{"formula": "FePtPd3Ni3", "sg": "P-4m2", "case": "neutral Ni on the Pt site, 32-atom supercell, referenced to the pure elements", "xc": "r²SCAN", "defect formation energy [eV]": 0.35}
{"formula": "YIrSi", "sg": "Pnma", "case": "neutral Si vacancy, 24-atom supercell, referenced to the pure elements", "xc": "r²SCAN", "defect formation energy [eV]": 2.83}
{"formula": "Co7NiB8", "sg": "Pm", "case": "neutral O interstitial, 32-atom cell, from the pure elements", "xc": "GGA-PBEsol", "defect formation energy [eV]": 3.86}
{"formula": "Sc5Bi4Te", "sg": "I4/m", "case": "neutral Bi vacancy, 30-atom supercell, referenced to the pure elements", "xc": "SevenNet-l3i5 (machine-learned potential)", "defect formation energy [eV]": 2.46}
{"formula": "InB3P2As2", "sg": "Amm2", "case": "neutral As vacancy, 72-atom supercell, referenced to the pure elements", "xc": "GGA-PBEsol", "defect formation energy [eV]": -0.84}
{"formula": "NaAgV2O4F4", "sg": "P2/c", "case": "neutral Ag vacancy, 48-atom supercell, referenced to the pure elements", "xc": "HSE", "remark": "doubtful: it includes the strain energy of another functional's geometry", "defect formation energy [eV]": 1.85}
{"formula": "In4PAsSb2", "sg": "I-42m", "case": "neutral interstitial P, 32-atom supercell, referenced to the pure elements", "xc": "HSE", "remark": "doubtful", "defect formation energy [eV]": 2.50}
{"formula": "MgCd2Zn4S7", "sg": "Cm", "case": "neutral Zn on the Cd site (site 2 of 2), 28-atom supercell, referenced to the pure elements", "xc": "MACE-MPA-0 (machine-learned potential)", "defect formation energy [eV]": -0.32}
{"formula": "orthorhombic cadmium stannate", "case": "neutral interstitial Cd, 28-atom supercell, referenced to the pure elements", "xc": "r²SCAN", "defect formation energy [eV]": 4.44}
{"formula": "TaMoS2Se2", "sg": "Pmc2_1", "case": "neutral S vacancy (next to 1 Mo and 2 Ta), 24-atom supercell, referenced to the pure elements", "xc": "HSE06+D3(BJ)", "remark": "doubtful: it includes the strain energy of another functional's geometry", "defect formation energy [eV]": 3.76}
{"formula": "Mg3Zr", "sg": "P4/mmm", "case": "neutral Mg vacancy (next to 12 Mg), Zr-rich limit, 48-atom supercell", "xc": "SOGGA", "defect formation energy [eV]": 1.10}
{"formula": "Ba2Pd4AuSn3", "sg": "P-4m2", "case": "neutral Sn vacancy (4-fold site), 40-atom supercell, referenced to the pure elements", "xc": "HSE", "remark": "doubtful: it includes the strain energy of another functional's geometry", "defect formation energy [eV]": 1.37}
{"formula": "GaAl2BAs4", "sg": "R3m", "case": "neutral Al vacancy (site 1 of 2), 32-atom supercell, referenced to the pure elements", "xc": "SOGGA", "remark": "doubtful", "defect formation energy [eV]": 2.82}
{"formula": "La2Cu3Al", "sg": "P6_3/mmc", "case": "neutral Cu vacancy, 36-atom supercell, referenced to the pure elements", "xc": "r2SCAN+SOC", "remark": "doubtful: it includes the strain energy of another functional's geometry", "defect formation energy [eV]": 0.99}
{"formula": "CaYPt4Sn2", "sg": "P-6m2", "case": "neutral Pt vacancy (next to 1 Ca, 4 Pt, 3 Sn and 3 Y), 32-atom supercell, referenced to the pure elements", "xc": "PET-OMat-S (machine-learned potential)", "defect formation energy [eV]": 1.47}
{"formula": "TaNi6Zn", "sg": "P-6m2", "case": "neutral Zn-on-Ni antisite (site 1 of 2), 24-atom cell, from the pure elements", "xc": "TM", "remark": "doubtful: it includes the strain energy of another functional's geometry", "defect formation energy [eV]": 0.14}
{"formula": "GaAlTeSe", "sg": "P3m1", "case": "neutral Te on the Se site (site 1 of 4), 48-atom supercell, referenced to the pure elements", "xc": "vdW-DF3-opt2", "defect formation energy [eV]": 0.39}
{"formula": "Mg2Cd3Zn3S8", "sg": "Pm", "case": "neutral F interstitial, 32-atom cell, from the pure elements", "xc": "GGA-PBEsol", "defect formation energy [eV]": -2.26}
{"formula": "RuNi2Al3", "sg": "P-3m1", "case": "neutral Al on the Ru site, 36-atom supercell, referenced to the pure elements", "xc": "DFT-LDA", "remark": "doubtful: it includes the strain energy of another functional's geometry", "defect formation energy [eV]": 1.14}
{"formula": "TiMnRuSi", "sg": "F-43m", "case": "neutral Ru on the Ti site, 32-atom supercell, referenced to the pure elements", "xc": "MACE-MPA-0 (machine-learned potential)", "defect formation energy [eV]": 2.63}
{"formula": "WIrRh2", "sg": "Amm2", "case": "neutral Rh on the W site (site 1 of 2), 32-atom supercell, referenced to the pure elements", "xc": "GGA-PBEsol", "defect formation energy [eV]": 1.63}
{"formula": "Sc5AuAl4", "sg": "P4/mmm", "case": "neutral Sc vacancy (site 2 of 3), 40-atom supercell, referenced to the pure elements", "xc": "DFT-LDA", "remark": "doubtful: it includes the strain energy of another functional's geometry", "defect formation energy [eV]": 1.58}
{"formula": "MgPtAl5", "sg": "P4/mmm", "case": "neutral Mg on the Pt site, 28-atom supercell, referenced to the pure elements", "xc": "PET-MAD-S 1.6 (machine-learned potential)", "defect formation energy [eV]": 4.67}
{"formula": "Pb2SSe", "sg": "Pm", "case": "neutral S vacancy (site 2 of 3), 24-atom supercell, referenced to the pure elements", "xc": "HSE", "remark": "doubtful: it includes the strain energy of another functional's geometry", "defect formation energy [eV]": 2.37}